Simulation summary

At the DFT (LDA) level, TaNbAsP (Imm2) shows a density of states within about 0.2 eV of the Fermi level of 0.163 states/eV per atom and a mean Fermi velocity of 3.291 10⁵ m/s.
At the DFT-PBEsol level, SnGeSi₂N₄ (I4̄) (at 8 GPa) shows a density of states within about 0.2 eV of the Fermi level of 0.092 states/eV per atom.
According to rev-vdW-DF2, PtCo3Ge2Si2 (Pm) (at 6 GPa) (remark: doubtful: the average over energy may be far from the value at the Fermi level itself, and can even change the other way) has a density of states within about 0.2 eV of the Fermi level of 0.431 states/eV per atom.
At the DFT-PBEsol level, CaCu5 (P6/mmm) (on the lattice of CaZn5) shows a density of states within about 0.2 eV of the Fermi level of 0.432 states/eV per atom.